| crystal | space group | case | functional | remark | result |
|---|---|---|---|---|---|
| LiPt2O3 | No. 166 | - | r²SCAN | - | net magnetization 0.00 μB/atom |
| Zr2Ta3B3N2 | No. 63 | - | PBE | - | net magnetization 0.00 μB/atom |
| G-La2Si2O7 | No. 14 | - | r²SCAN | - | net magnetization 0.00 μB/atom |
| K2O | No. 139 | - | HSE06 | - | net magnetization 0.00 μB/atom |
| pyroxene-type BiGaO3 | - | - | r²SCAN | - | mean atomic volume 13.9 Å^3/atom |
| Li2Pt3S4 | No. 71 | - | r2SCAN+rVV10 | - | net magnetization 0.00 μB/atom |
| LiV4O4F | I4/mmm | - | r²SCAN | - | largest site-resolved magnetic moment 2.12 Bohr magnetons; net magnetization 0.00 T; energy of the lowest non-ferromagnetic order relative to the ferromagnetic state -373 meV per magnetic atom |
| Cu2PdCl4 | P-1 | - | HSEsol | - | calculated band-gap energy 1.70 eV |
| VAuAl | No. 194 | no spin | r²SCAN | - | calculated density 10.07 g/cc; cohesive energy (E_coh) 4.11 eV/atom; DOS at EF 1.17 per eV per atom |
| RbTiCl3 | Pm-3m | - | r2SCAN+U+rVV10 | the magnetic order is undecided | net magnetization 0.00 μB/atom |
| Zr2Te3Cl4 | Cm | - | r2SCAN+D4 | - | calculated band-gap energy 1.50 eV |
| TlCr3S5 | No. 12 | - | r²SCAN | - | calculated band-gap energy 1.15 eV |
| Th2Co15Al2 | No. 166 | - | r²SCAN | - | largest site-resolved magnetic moment 1.79 Bohr magnetons; net magnetization 1.04 T; modulus of the electron spin polarization P(EF) 45 %; energy of the lowest non-ferromagnetic order relative to the ferromagnetic state 150 meV per magnetic atom |
| Cr2TiO4 | No. 227 | - | r2SCAN+U | - | net magnetization 1.14 μB/atom |
| MgFeF6 | I4/mmm | - | r2SCAN+U | - | calculated band-gap energy 0.40 eV |
| MgGa2S4 | No. 164 | - | DD-r2SCANH with spin-orbit coupling | - | calculated band-gap energy 2.91 eV |